Computed values

* Ir2PdZn4 intermetallic in No. 139, Cu replacing Pd (Cu_Pd), substitution level 1/4: DFT (r2SCAN) density of states within about 0.4 eV of the Fermi level 0.247 states/eV per atom
* Nb3Si2 (niobium silicide) in No. 127: optB88-vdW density of states within about 0.2 eV of the Fermi level 0.656 states/eV per atom
* Pd2AuZn6 intermetallic in No. 189, neutral Pd on the Zn site (Pd_Zn) (12-fold site), supercell size: 27 atoms, reference: pure elements: PET-MAD-S 1.6 (machine-learned potential) formation energy -0.5 eV
* ZrNi2Ge3 in I4/mmm, (101) surface, 7.7 Å film: DFT (r2SCAN) work function 4.8 eV
* SrYAu2Al2 in Pmn21: MACE-MPA-0 (machine-learned potential) formation energy -0.7 eV per atom
* SrPtH4 (strontium platinum hydride) in No. 71: HSEsol calculated band gap 2.3 eV
* Y3PdAl3Si2 (yttrium palladium aluminum silicide) in No. 189, (10-10) surface plane, film 17.8 angstroms in thickness: DFT (LDA) density of states within about 0.2 eV of the Fermi level 0.384 states/eV per atom
* orthorhombic dysprosium aluminate: DFT (r2SCAN) calculated band gap 1.3 eV
* ordered SbTeSe0.25S0.75 in No. 1: hybrid DFT (HSE06) (remark: doubtful: this method may have relaxed the cell to another structure than the given one) volume 32 Å³ per atom
* PtSTe in No. 11: hybrid DFT (HSE06) (remark: doubtful: it includes the strain energy of another functional's geometry) formation energy -0.4 eV per atom
* orthorhombic lanthanum gallate: SevenNet-l3i5 (machine-learned potential) formation energy -2.7 eV per atom
* HfCo2Ga intermetallic in No. 194, W replacing Hf (W_Hf), x_W = 25%: DFT (LDA) density of states within about 0.4 eV of the Fermi level 1.068 states/eV per atom